Calculated properties

Mg2PdAl3 (space group R-3m) by r²SCAN → mean Bader charge (Mg) 1.58 e, mean Bader charge (Pd) -2.87 e, mean Bader charge (Al) -0.09 e
V3AuN (space group Imma) by r²SCAN → mean Bader charge (V) 1.07 e, mean Bader charge (Au) -1.40 e, mean Bader charge (N) -1.81 e
BaPd4Ge (space group C2/m) by r²SCAN → mean Bader charge (Ba) 1.29 e, mean Bader charge (Pd) -0.40 e, mean Bader charge (Ge) 0.33 e
Cr4Ni15Zn (space group P4/mmm) by r²SCAN → mean Bader charge (Cr) 0.85 e, mean Bader charge (Ni) -0.25 e, mean Bader charge (Zn) 0.31 e